Calculated properties

At the rev-vdW-DF2 level, an ordered monolayer of the thiol C11H24OS (R-SH → RS* + ½ H2, R = 11-hydroxyundecyl) on adsorbate-free Co(0001) surface (Γ = 4.76 molecules nm⁻², 1/cell) (remark: this kind of calculation missed its lab check; such tilts were far too large) shows a chain tilt with respect to the substrate normal of 37 °.
According to rev-vdW-DF2, an ordered monolayer of the alcohol C12H26O (R-OH → RO* + H*, R = dodecyl, H* on a surface anion) on clean alpha-Al$_2$O$_3$ (0001) (Γ = 2.56 molecules nm⁻², 1/cell) (remark: this kind of calculation missed its lab check; such tilts were far too large) has a chain tilt with respect to the substrate normal of 64 °.
At the rev-vdW-DF2 level, an ordered monolayer of the phosphonic acid C8H19O3P (R-PO(OH)2 → RPO3H* + H*, R = octyl, H* on a surface anion) on bare (101)-oriented anatase TiO$_2$ substrate (Γ = 2.58 molecules nm⁻², 1/cell) (remark: this kind of calculation missed its lab check; such tilts were far too large) shows a chain tilt with respect to the substrate normal of 65 °.
According to rev-vdW-DF2, an ordered monolayer of the phosphonic acid C12H27O3P (R-PO(OH)2 → RPO3* + H2, R = dodecyl) on adsorbate-free Cu(111) surface (Γ = 4.55 molecules nm⁻², 1/cell) (remark: this kind of calculation missed its lab check; such tilts were far too large) has a chain tilt with respect to the substrate normal of 38 °.
According to rev-vdW-DF2, an ordered monolayer of the thiol C10H5F17S (R-SH → RS* + H*, R = 1H,1H,2H,2H-perfluorodecyl, H* on a surface anion) on bare wurtzite ZnO(10-10) (Γ = 2.98 molecules nm⁻², 1/cell) (remark: this kind of calculation missed its lab check; such tilts were far too large) has a chain tilt with respect to the substrate normal of 43 °.
At the rev-vdW-DF2 level, an ordered monolayer of the phosphonic acid C12H24F3O3P (R-PO(OH)2 → RPO3H* + ½ H2, R = 12,12,12-trifluorododecyl) on bare W(110) (3.54 molecules per nm², 1 per cell) (remark: this kind of calculation missed its lab check; such tilts were far too large) shows a chain tilt with respect to the substrate normal of 49 °.
At the rev-vdW-DF2 level, an ordered monolayer of the thiol C12H10S (R-SH → RS* + ½ H2, R = biphenyl-4-yl) on bare TiN(100) (3.74 molecules per nm², 1 per cell) (remark: this kind of calculation missed its lab check; such tilts were far too large) shows a chain tilt with respect to the substrate normal of 40 °.
According to rev-vdW-DF2, an ordered monolayer of the amine C10H6F17N (R-NH2 → RNH2*, R = 1H,1H,2H,2H-perfluorodecyl) on adsorbate-free Mo(110) surface (Γ = 3.58 molecules nm⁻², 1/cell) (remark: this kind of calculation missed its lab check; such tilts were far too large) has a chain tilt with respect to the substrate normal of 29 °.
According to rev-vdW-DF2, an ordered monolayer of the phosphonic acid C10H6F17O3P (R-PO(OH)2 → RPO3H* + H*, R = 1H,1H,2H,2H-perfluorodecyl, H* on a surface anion) on pristine m-HfO$_2$(001) (Γ = 1.9 molecules nm⁻², 1/cell) (remark: this kind of calculation missed its lab check; such tilts were far too large; protons moved, so the layer isn't quite the equation's product; includes a rearrangement of the surface; the reference surface relaxed to a lower form) has a chain tilt with respect to the substrate normal of 62 °.
According to rev-vdW-DF2, an ordered monolayer of the sulfonic acid C8H18O3S (R-SO3H → RSO3* + ½ H2, R = octyl) on bare Ru(0001) (3.97 molecules per nm², 1 per cell) (remark: this kind of calculation missed its lab check; such tilts were far too large) has a chain tilt with respect to the substrate normal of 45 °.
At the rev-vdW-DF2 level, an ordered monolayer of the phosphonic acid C8H19O3P (R-PO(OH)2 → RPO3* + H2, R = octyl) on adsorbate-free Au(111) surface (Γ = 4.58 molecules nm⁻², 1/cell) (remark: this kind of calculation missed its lab check; such tilts were far too large; without the herringbone reconstruction) shows a chain tilt with respect to the substrate normal of 38 °.
At the rev-vdW-DF2 level, an ordered monolayer of the thiol C4H10S (R-SH → RS* + ½ H2, R = butyl) on bare Rh(111) (5.36 molecules per nm², 1 per cell) (remark: this kind of calculation missed its lab check; such tilts were far too large) shows a chain tilt with respect to the substrate normal of 2 °.